Calculated properties

- a-InGaZnO$_{4}$ (cooling rate 3 K/ps), O atom (bonded to 1 In, 1 Ga and 2 Zn; to 1 In, 1 Ga and 1 Zn without the defect; 3.80 Å from the defect) at interstitial H (charge +1; as a hydroxyl; nearest metals In at 2.6 Å, Zn at 2.6 Å, In at 2.6 Å, Ga at 2.7 Å and Zn at 2.9 Å): HSE06 on r2SCAN geometries (remark: such values missed their lab check; a learned potential made the glass; includes a lasting rearrangement of the glass; the sign means little, as η is near 1) ¹⁷O quadrupolar coupling constant C_Q 2.49 MHz